Simulation summary

Compound  Symmetry  System  Functional  Distance from samarium to the furthest atom in its first coordination sphere [Å]
SmYO2Br2  Imma  +1% biaxial strain in the (001) plane  rVV10  2.331